formula  system  theory  remark  transition level above the valence band top at a hydrostatic volume change of -1.5% (0/-1) [eV]  transition level above the valence band top at a hydrostatic volume change of +1.5% (0/-1) [eV]  transition level above the valence band top at -2% biaxial strain in the (001) plane (0/-1) [eV]  transition level above the valence band top at +2% biaxial strain in the (001) plane (0/-1) [eV]  transition level above the valence band top at -1% strain under uniaxial stress along [100] in the most favourable orientation (0/-1) [eV]  transition level above the valence band top at +1% strain under uniaxial stress along [100] in the most favourable orientation (0/-1) [eV]
4H-SiC  C monovacancy adjacent to a B dopant on a C site, in its lowest form at each charge  DFT-HSE06  not checked against measurements  1.997  2.028  1.970  1.967  1.876  1.945